| Crystal | Theory | Closest atomic contact across the interface [angstrom] | Interface dipole [eV] |
|---|---|---|---|
| PtAs2 (110) with a PtGe2 (110) overlayer | r2SCAN+rVV10 | 2.34 | -0.331 |